Calculated properties

DFT-PBEsol run on ZrPb2 [P2_1/m] finished: density of states N(E) averaged over approximately E_F ± 0.4 eV = 0.438 states/eV per atom